Calculated properties

Q: What does DFT (r2SCAN) give for SrLaGe (#62)?
A: The product of resistivity and electron mean free path along the least favourable axis is 167 ×10⁻¹⁶ Ω m² and the spin polarization of the current is 74 %.

Q: What does DFT (r2SCAN) give for HfNbSn (#107)?
A: The product of resistivity and electron mean free path along the least favourable axis is 57.7 ×10⁻¹⁶ Ω m².

Q: What does DFT (r2SCAN) give for SrPd4In2Ga (#166)?
A: The product of resistivity and electron mean free path along the least favourable axis is 22.8 ×10⁻¹⁶ Ω m².

Task: estimate the DFT (r2SCAN) result for PrCuSi (#194).
Answer: product of resistivity and electron mean free path along the least favourable axis 59.4 ×10⁻¹⁶ Ω m²

Task: estimate the DFT (r2SCAN) result for Mg2PtGe (#194).
Answer: product of resistivity and electron mean free path along the least favourable axis 66.7 ×10⁻¹⁶ Ω m²

Task: estimate the DFT (r2SCAN) result for MoCo3Ga2 (#123).
Answer: product of resistivity and electron mean free path along the least favourable axis 24.6 ×10⁻¹⁶ Ω m²

Task: estimate the DFT (r2SCAN) result for Ba2AuGa3 (#69).
Answer: product of resistivity and electron mean free path along the least favourable axis 65.9 ×10⁻¹⁶ Ω m²

Task: estimate the DFT (r2SCAN) result for Rh3InGa2 (P4/mmm).
Answer: product of resistivity and electron mean free path along the least favourable axis 17.2 ×10⁻¹⁶ Ω m²

Q: What does DFT (r2SCAN) give for Pd2CuZn5 (#139)?
A: The product of resistivity and electron mean free path along the least favourable axis is 9.19 ×10⁻¹⁶ Ω m².

Task: estimate the DFT (r2SCAN) result for CaFeCoB2 (#119).
Answer: product of resistivity and electron mean free path along the least favourable axis 108 ×10⁻¹⁶ Ω m²

Task: estimate the DFT (r2SCAN) result for SrLaPt2 (#11).
Answer: product of resistivity and electron mean free path along the least favourable axis 24.1 ×10⁻¹⁶ Ω m²

Task: estimate the DFT (r2SCAN) result for FeCoSb4 (#10).
Answer: product of resistivity and electron mean free path along the least favourable axis 167 ×10⁻¹⁶ Ω m² and spin polarization of the current -9 %

Q: What does DFT (r2SCAN) give for CaAg4In4 (#87)?
A: The product of resistivity and electron mean free path along the least favourable axis is 21.2 ×10⁻¹⁶ Ω m².

Q: What does DFT (r2SCAN) give for RuSbTe (#31)?
A: The product of resistivity and electron mean free path along the least favourable axis is 37.7 ×10⁻¹⁶ Ω m².

Task: estimate the DFT (r2SCAN) result for Ag2GaSe2S (#9).
Answer: product of resistivity and electron mean free path along the least favourable axis 45.7 ×10⁻¹⁶ Ω m²

Task: estimate the DFT (r2SCAN) result for Fe5IrPt4 (Pmmm).
Answer: product of resistivity and electron mean free path along the least favourable axis 36.6 ×10⁻¹⁶ Ω m²